Calculated properties

| crystal | space group | method | average distance between Mg and its 12 nearest neighbours [Å] |
|---|---|---|---|
| In2MgSn | #65 | GGA-PBE | 3.319 |